Simulation summary

At the ωB97X-D3(BJ) level, the ligand-exchange pathway from SiHCl$_2$CH$_2$CH$_3$ + Zn(C$_2$H$_5$)$_2$ to SiHCl(CH$_2$CH$_3$)$_2$ + Zn(C$_2$H$_5$)Cl in the gas phase shows a reacting Si-Cl bond length in reactant 1 of 2.05 Å, a Mayer bond order of the reacting Si-Cl bond in the first reactant of 1.16, a q$_{Hirshfeld}$(Si) in the first reactant of 0.36 e, a reacting Zn-C bond distance in reactant 2 of 1.96 Å, a Mayer bond order in reactant 2 of the Zn–C bond involved in the reaction of 0.97 and a Hirshfeld charge at the Zn center of the second reactant of 0.48 e.
At the ωB97X-V level, the post-reactive complex for ReCl$_5$ + Si$_2$H$_6$ → Re(SiH$_3$)Cl$_4$ + SiH$_3$Cl (silylation, gas phase) (triplet) shows a Si–Cl separation for the bond created by the reaction of 2.13 Å and a Mayer bond order of the Si–Cl bond formed in the reaction of 0.89.
According to ωB97X-D3(BJ), the transition state of the gas-phase oxidative addition WCp2 + SiH2Cl2 → W(SiH2Cl)Cp2Cl (triplet path) has an interatomic distance R(Si-Cl) of the cleaving bond of 2.35 Å, a MBO(Si–Cl) for the breaking bond of 0.64, a forming W–Si bond length of 2.54 Å, a Mayer bond order between the bond-forming W and Si atoms of 0.81, a forming W–Cl bond length of 3.14 Å and a Mayer bond order between the bond-forming W and Cl atoms of 0.32.
At the ωB97X-D3(BJ) level, the oxidative addition of SiH$_2$Cl$_2$ at the Ir centre of Ir(Me-amd)(CO)$_2$ in the gas phase to yield Ir(Me-amd)(SiH$_2$Cl)Cl(CO)$_2$ (Me-amd: N,N'-dimethylacetamidinate) (remark: the path may end in a higher isomer of the product) shows a distance in the product between the formerly bonded Si and Cl atoms of 4.77 Å, a MBO of the broken Si–Cl bond in the product of 0.11, a d(Ir–Si) of the new bond in the product of 2.34 Å, a Mayer bond order between the newly bonded Ir and Si atoms in the product of 0.79, a d(Ir–Cl) of the new bond in the product of 2.45 Å and a Mayer bond order between the newly bonded Ir and Cl atoms in the product of 0.65.